Computed values

AsOI (#2); DFT (LDA); calculated bandgap: 1.4 eV
Nb₂CoIrPt₈ (#115); DFT-r2SCAN; atomic volume: 16 A^3/atom
C₂₀H₈S₂ (#14), under 4.5 GPa; rVV10; frequency of the lowest Γ-point optical mode (negative values denote imaginary frequencies): 22.84 cm⁻¹
C₈H₅ClAs₄ (#2); DFT (LDA) (remark: doubtful); hole effective mass (harmonic mean over directions): 1.947 m_0
Mg3As2O8 (Cmce); DFT-r2SCAN; electron effective mass: 0.40 m_0
GeClI (Pnma), on the lattice of SnClI; optB88-vdW; electron effective mass: 0.44 m_0
C₅H₁₂Cl₂N₂Pd (#19), under 1.5 GPa; rVV10; calculated smallest direct gap: 1.939 eV
SnSi₅C₆ (#146), uniaxial [0001] strain of -2%; HSE06@PBE; calculated bandgap: 3.4 eV
Cs₂Zn₂SbP (#59); PET-OMAD-S (machine-learned potential); atomic volume: 31 A^3/atom
BaLuCuS₂Se (#63); BLYP; hole effective mass (harmonic mean over directions): 0.581 m_0
Sr2TeI2 (P-3m1); DD-r2SCANH; energy at which optical absorption first reaches 10 per micrometre: 4.956 eV; 589 nm reflectivity: 10.96 %; refractive index at 589 nm: 1.990; absorption index k at 589 nm: 0.000; refractive index at 193 nm: 2.454; absorption index k at 193 nm: 0.720
MnReB₈ (#10), lattice fixed to that of MnFeB₈; PET-OMat-S (machine-learned potential); bulk modulus B0: 365 GPa